Simulation summary

O vacancy with added NH near the interface of SiO2 on the polar faces of 4H-SiC, 0.7 Å into the amorphous SiO2 from interface 2, the C face, (000-1), of 4H-SiC against SiO2 by DFT-HSE06 (remark: one site in one model; not checked against measurements) => passivation reaction energy (negative if exothermic) exchanging atoms with N2 molecules and H2 molecules (Fermi level at mid-gap of 4H-SiC) -1.43 eV, passivation reaction energy (negative if exothermic) from NH3, releasing H2 (Fermi level at mid-gap of 4H-SiC) -0.32 eV
threefold-coordinated Ge (three Ge neighbours) with added NH2, close to the interface of GeO2 on Ge(001), 0.8 Å into the Ge from interface 1 by HISS (remark: one site in one model; the site was built around H, so may be tight; a lower structure may be missing; not checked against measurements) => passivation reaction energy (exothermic negative), exchanging atoms with N2 and H2 gas molecules, Fermi level at mid-gap of germanium -1.27 eV, energy change on passivation by NH3, giving off 1/2 H2, with the Fermi level at the centre of the germanium band gap (negative if energy is released) -0.04 eV